An atomically thin sheet of B2CTe (bilayer, one layer rotated by 180°, B directly above Te) was studied in r2SCAN meta-GGA (remark: doubtful), where its vacuum work function equals 2.95 eV.

Within r2SCAN meta-GGA, an atomically thin sheet of HgGeSe2 (180°-twisted bilayer with Se in the hollow position) (remark: doubtful) is found to have a vacuum work function of 5.90 eV.

Within r2SCAN+rVV10, an atomically thin sheet of CoO2 (two monolayers stacked with a 180° twist, oxygen above oxygen) is found to have a vacuum work function of 8.11 eV.

Within r2SCAN+D3(BJ), an atomically thin sheet of IrO2 (two monolayers stacked with a 180° twist, oxygen above oxygen) is found to have a vacuum work function of 6.72 eV.

Within r2SCAN+D3(BJ), an atomically thin sheet of Al2GeI2 is found to have a vacuum work function of 4.48 eV.

Within DFT (PBEsol), an atomically thin sheet of CdSiSeTe2 (bilayer, parallel stacking, Te over Si) (remark: doubtful) is found to have a vacuum work function of 4.48 eV.

An atomically thin sheet of VSSe was studied in PBE+D3(BJ) (remark: doubtful), where its vacuum work function equals 5.45 eV.

Within DFT-LDA, an atomically thin sheet of In2Te3 (untwisted bilayer, Te over a subsurface Te site of the other layer) is found to have a vacuum work function of 5.41 eV.

An atomically thin sheet of C (bilayer, 0° twist, C atop C) was studied in SCAN, where its vacuum work function equals 4.31 eV.

An atomically thin sheet of CoTe2 (bilayer, parallel stacking, Te over Co) was studied in MS2, where its vacuum work function equals 5.24 eV.

An atomically thin sheet of FeBr2 (two monolayers stacked with a 180° twist, bromine above bromine) was studied in DFT (PBE), where its vacuum work function equals 5.10 eV.

Within DFT-LDA, an atomically thin sheet of GeSb2S4 (bilayer, 180° twist, S above subsurface S) (remark: doubtful) is found to have a vacuum work function of 4.99 eV.

Within PBE+D3(BJ), an atomically thin sheet of NbS2 (bilayer, parallel stacking, S over Nb) is found to have a vacuum work function of 5.35 eV.

Within rSCAN, an atomically thin sheet of GeSb2Se4 (bilayer, 180° twist, Se above subsurface Se) (remark: doubtful) is found to have a vacuum work function of 5.83 eV.

A sheet of ScGe2SbS5 (two layers, parallel, S over Sc) was studied in DFT-LDA (remark: doubtful), where its vacuum work function equals 6.49 eV.

An atomically thin sheet of TaSe2 was studied in DFT (PBEsol), where its vacuum work function equals 5.43 eV.

Within r2SCAN+rVV10, an atomically thin sheet of TaS2 (bilayer, parallel stacking, S over Ta) is found to have a vacuum work function of 5.15 eV.

A sheet of NbSe2 (two layers, turned 180°, Se over Se) was studied in r2SCAN meta-GGA, where its vacuum work function equals 5.70 eV.

An atomically thin sheet of GeSb2Te4 (two monolayers stacked with a 180° twist, tellurium above tellurium) was studied in rev-vdW-DF2 (remark: doubtful), where its vacuum work function equals 4.39 eV.

An atomically thin sheet of Cd2AsBr was studied in DFT-LDA (remark: doubtful), where its vacuum work function equals 4.82 eV.

Within rVV10, an atomically thin sheet of PbGeSe2Te (remark: doubtful) is found to have a vacuum work function of 5.85 eV.

Within HSEsol, a sheet of GeSb2STe3 (two layers, parallel, Te over Te) (remark: doubtful: the step to a band edge, which was taken from another method's bands, may not hold here) is found to have a vacuum work function of 4.34 eV.

An atomically thin sheet of TiSe2 (bilayer, 0° twist, Se atop Se) was studied in PBE+D3(BJ), where its vacuum work function equals 5.31 eV.

Within DFT-LDA, an atomically thin sheet of TiSeTe (bilayer, parallel stacking, Se over Ti) (remark: doubtful) is found to have a vacuum work function of 5.01 eV.

A sheet of HfSeTe (two layers, parallel, Te over Te) was studied in DFT (PBE) (remark: doubtful), where its vacuum work function equals 4.85 eV.

A sheet of CrSe2 was studied in HSE06 hybrid DFT (remark: doubtful: this k-mesh is coarse for a metal), where its vacuum work function equals 6.53 eV.

Within r2SCAN meta-GGA, a sheet of NbSSe (two layers, turned 180°, Se over a hollow) (remark: doubtful) is found to have a vacuum work function of 6.02 eV.

Within DFT-LDA, an atomically thin sheet of YInCl2 (bilayer, one layer rotated by 180°, Cl directly above Y) (remark: doubtful) is found to have a vacuum work function of 4.81 eV.

An atomically thin sheet of GeGaSbTe4 (bilayer, parallel stacking, Te over Sb) was studied in DFT-LDA (remark: doubtful), where its vacuum work function equals 5.12 eV.

A sheet of B2S2Te (two layers, turned 180°, S over S) was studied in DFT-LDA, where its vacuum work function equals 3.80 eV.

A sheet of VS2 (two layers, turned 180°, S over a hollow) was studied in DFT-LDA (remark: doubtful), where its vacuum work function equals 6.30 eV.

An atomically thin sheet of NbOS (180°-twisted bilayer with O in the hollow position) was studied in optB86b-vdW (remark: doubtful), where its vacuum work function equals 6.14 eV.